{"compound": "OH-terminated α-cristobalite SiO2(101) bearing 4.9 single Si–OH groups per square nanometer", "system": "Si atom (in ClH3NSi; bonded to H, N and Cl, and to O of the surface) of the adsorbed product of the step O-SiHCl2* + NH3 → O-SiHCl(NH2)* + HCl (earlier: SiHCl3 binds at O-H and loses Cl as HCl), adsorbed at an areal density of 0.61/nm²", "method": "r2SCAN+rVV10", "remark": "the product may have lower forms", "bond length Si-H [Å]": 1.47, "bond length Si-N [Å]": 1.72, "bond length Si-Cl [Å]": 2.06, "bond length Si-O (to the surface) [Å]": 1.61, "height above the adsorbate-free surface's top heavy atom [Å]": 1.5}